Simulation summary

We ran PBE+D3(BJ) on HgZnSeTe (space group Pmm2) and found that its formation energy from the elements is -0.1 eV per atom.

When W4S3Se5 (space group P3m1) is calculated with DFT-LDA, the formation energy from the elements is -0.8 eV per atom.

We ran SevenNet-l3i5+D3(BJ) (machine-learned potential) on LiCdN (lithium cadmium nitride) (space group P2₁/c) and found that its formation energy from the elements is 0.0 eV per atom.

We ran SevenNet-l3i5 (machine-learned potential) on β-PbO (space group Pbcm) (relaxed from Pca21) (remark: doubtful: it includes the strain energy of another functional's geometry) and found that its formation energy from the elements is -1.1 eV per atom. Experimentally, PbO (Pbcm) has a formation enthalpy of -217 kJ/mol, or -1.12 eV/atom (β, orthorhombic).

When La₄PdCoO₈ (lanthanum palladium cobalt oxide) (space group C2/m) is calculated with DFT (PBE), the formation energy from the elements is -2.5 eV per atom.

When CdZnNb2S7 (space group C2) is calculated with DFT (PBEsol), the formation energy from the elements is -0.6 eV per atom.

We ran DFT (PBE) on a 2D sheet of GaTe (gallium telluride) and found that its formation energy from the elements is -0.4 eV per atom.

We ran DFT (PBEsol) on SnWO₅ (tin tungsten oxide) (space group Amm2) and found that its formation energy from the elements is -1.8 eV per atom.

When In₃P₂As (space group P3m1) is calculated with DFT (PBE), the formation energy from the elements is -0.2 eV per atom.

When HfZr₃S₈ (hafnium zirconium sulfide) (space group P4̄m2) is calculated with DFT (PBEsol) (remark: doubtful: it includes the strain energy of another functional's geometry), the formation energy from the elements is -1.4 eV per atom.

We ran DFT (PBE) on the V-Mn-Fe compound V₂MnFe (space group P4/mmm) and found that its formation energy from the elements is -0.2 eV per atom.

We ran DFT (PBE) on K₄LiGaF₈ (potassium lithium gallium fluoride) (space group C2/m) and found that its formation energy from the elements is -2.8 eV per atom.